Compound  Symmetry  Method  Cell volume per atom [Å³/atom]
CuAu12Zn3 intermetallic  P4/mmm  DFT-r2SCAN  16.5
Y4RuAu3 intermetallic  P4/mmm  DFT-r2SCAN  22.1